First-principles data

Compound & Space group & Case & Theory & Density of states within about 0.2 eV of the Fermi level [states/eV per atom] & Mean Fermi velocity [10⁵ m/s] & Energy relative to the unstrained cell [meV/atom] & Mean in-plane stress, positive in tension [GPa] \\
\hline
Hg$_{2}$ZrSb & I$\bar{4}$m2, tetragonal & (001) in-plane biaxial strain of -0.8% & LDA & 0.484 & 4.542 & 1.286 & -1.449 \\